HSE06 ΔSCF on r2SCAN geometries run on InGaZnO₄ (amorphous, low density, 5.53 g/cm³), O atom (neighbours Ga at 1.89 Å (which has 5 O), Zn at 2.02 Å (4 O), In at 2.04 Å (5 O)), sample 7, generated by quenching, no defect introduced (remark: not checked against measurements; a learned potential made the glass) finished: O 1s chemical shift in binding energy, referenced to the average of all O sites in the defect-free film = -0.02 eV
r2SCAN ΔSCF run on α-quartz silica, Zr_Si-Naᵢ pair, charge +1, atom: O with 1 Si at 1.62 Å, 1 Zr at 1.98 Å and 1 Na at 2.37 Å, 2.0 Å from the defect (remark: such values missed their lab check) finished: O 1s BE shift vs. pristine crystal = 0.16 eV, initial-state contribution to the O 1s core-level shift relative to the perfect crystal = 0.80 eV, final-state contribution to the O 1s core-level shift relative to the perfect crystal = -0.64 eV